Calculated properties

PBEsol run on MoSi3C4 (P3m1), (11-20) surface plane, 6.2 Å film finished: valence band maximum below the vacuum level = 5.0 eV
PBEsol run on Si, (111) surface plane, 6.3 Å film, hydrogen-capped finished: valence band maximum below the vacuum level = 4.9 eV
r2SCAN run on ordered W0.5Mo0.5Te2 (Pmmn), sheet, 2 layers finished: valence band maximum below the vacuum level = 4.9 eV
HSE06+D3(BJ)-ATM run on cubic Ag2O, (111) surface plane, 10.7 Å film finished: valence band maximum below the vacuum level = 5.4 eV
PBE0@PBE run on Li5AlO4 (Pmmn), (010) surface, 6.4 Å film finished: valence band maximum below the vacuum level = 6.5 eV
r2SCAN+rVV10 run on rock-salt AgCl (Fm-3m), (110) surface plane, 21.2 Å film finished: valence band maximum below the vacuum level = 5.6 eV [measured: AgCl (Fm-3m): ionisation energy 6 eV (photoemission threshold)]
HSE06@PBE run on w-BN (P63mc), (10-10) surface plane, 6.6 Å film finished: valence band maximum below the vacuum level = 6.6 eV
PBE+D3(BJ) run on Hf2ZrS6 (R-3), sheet, 1 layer finished: valence band maximum below the vacuum level = 6.4 eV
PBE run on zinc-blende BP, (110) surface plane, 19.2 Å film finished: valence band maximum below the vacuum level = 5.3 eV
vdW-DF-cx run on zinc-blende Sn0.5Ge0.5, (110) surface plane, 8.7 Å film, hydrogen-capped finished: valence band maximum below the vacuum level = 4.6 eV
PBE run on ordered CdS0.25Se0.25Te0.5 (Cm), (010) surface plane, 11.0 Å film finished: valence band maximum below the vacuum level = 5.4 eV
HSE06@PBE run on Zn3S2Se (Imm2), (010) surface, 11.6 Å film finished: valence band maximum below the vacuum level = 6.5 eV
HSEsol run on ordered Zr0.5Ti0.5NCl (P2/m), sheet, 1 layer finished: valence band maximum below the vacuum level = 7.4 eV
PBE0@PBE run on ordered In0.5Ga0.5S0.5Se0.5 (R3m), sheet, 2 layers (remark: doubtful) finished: valence band maximum below the vacuum level = 6.6 eV
r2SCAN run on ordered Cd0.25Zn0.75S, (11-20) film, about 8 Å thick (on the ordered crystal's own axes) finished: valence band maximum below the vacuum level = 6.4 eV
PBEsol run on SnHfO4 (Cmmm), (100) surface, 6.8 Å film finished: valence band maximum below the vacuum level = 7.7 eV